First-principles data

Au-adatom defect on free-standing monolayer PdSe2 in the pentagonal phase | r²SCAN+rVV10 (remark: depends on the cell's size; not checked against measurements) | binding energy of the free neutral atom to the sheet (positive if bound): 1.99 eV
reduced-density amorphous InGaZnO4 (ρ = 5.53 g cm⁻³), Ga atom (bonded to 5 O; 3.24 Å from the defect) at an O vacancy (charge 0; the missing O was bonded to 3 In and 1 Ga; nearest metals In at 1.5 Å, Ga at 1.8 Å, In at 2.6 Å, In at 2.7 Å and Ga at 3.2 Å) | HSE06 on r²SCAN geometries (remark: such values missed their lab check; a learned potential made the glass; includes a lasting rearrangement of the glass) | ⁷¹Ga QCC (C_Q): 13.7 MHz
amorphous In-Zn-O with In:Zn = 1:5, Zn atom (bonded to 3 O; to 4 O without the defect; 1.66 Å from the defect) at an O vacancy (charge 0; the missing O was bonded to 1 In and 3 Zn; nearest metals Zn at 1.7 Å, Zn at 1.8 Å, Zn at 2.1 Å, In at 2.2 Å and Zn at 2.9 Å) | r²SCAN (remark: such values missed their lab check; a learned potential made the glass; it may ionize in a larger cell) | ⁶⁷Zn quadrupolar coupling constant C_Q: -8.9 MHz | asymmetry parameter of the nuclear quadrupole interaction: 0.64
carbon at the asymmetric Σ75 (3 -4 0)/(2 -11 10) grain boundary with 52.2° misorientation in body-centered cubic molybdenum, lowest-energy configuration from the search, coverage 5.37 nm⁻² | r²SCAN | d_min(C-Mo): 2.04 Å | average Bader charge of the carbon solutes: -1.52 e | mean Voronoi volume of the carbon solutes: 10.5 Å3
CF2(ads) on a-SiO2, OH site density 4.1 /nm², adsorbed without dissociation, 0.69/nm² | ωB97M-V//r²SCAN+rVV10 (remark: the same calculation in r2SCAN+rVV10 missed its lab check; one small patch, and a learned potential made the glass; the surface is metastable, as it has a lower form; at best metastable, as a reacted form is lower in r2SCAN+rVV10) | Ead (negative values indicate attraction to the surface): -0.48 eV
reaction Ti(CH3NCH2)(N(CH3)2)2(Cp)* → Ti(N(CH3)2)2(Cp)* + CH3NCH2* on N/Ti-terminated TiN(100) | optB88-vdW//rev-vdW-DF2 (remark: the same calculation in rev-vdW-DF2 missed its lab check) | ETS − EIS, with the adsorbed reactant as initial state: 1.53 eV
wurtzite ZnO (space group P63mc), Al on Zn's site next to Na on Zn's site, charge 0 | r²SCAN (remark: such values missed their lab check) | initial-state chemical shift of the oxygen 1s binding energy for one atom 1.1 Å from the centre of the defect, referenced to the perfect lattice: -0.35 eV | initial-state O 1s core-level binding-energy shift relative to the perfect crystal, averaged over 2 atoms 2.4 Å from the defect center: 0.40 eV | initial-state O 1s core-level binding-energy shift relative to the perfect crystal (single atom 2.7 Å from the defect center, lower value of the 2 inequivalent sites at that distance): -0.86 eV | O 1s BE shift vs. defect-free bulk in the initial-state approximation (single atom 2.7 Å from the defect centre, higher-valued of 2 environments at this distance): -0.78 eV | initial-state chemical shift of the oxygen 1s binding energy for one atom 3.3 Å from the centre of the defect, referenced to the perfect lattice: 0.39 eV | initial-state O 1s core-level binding-energy shift relative to the perfect crystal (single atom 3.6 Å from the defect center, lower value of the 2 inequivalent sites at that distance): -0.91 eV
lone In adatom on a suspended 1H-MoS2 sheet, one layer thick, with a 21.8° tilt boundary of pentagons and heptagons with S-S bonds | RPBE on r²SCAN+rVV10 geometries (remark: not checked against measurements) | barrier to cross the sheet from its landing position: 2.43 eV